First-principles data

Calculations on Mn6Co5Zn (Cmmm) with DFT-r2SCAN yield a minimum manganese–cobalt bond distance d_min of 2.45 angstrom and a minimum manganese–zinc bond distance d_min of 2.56 angstrom.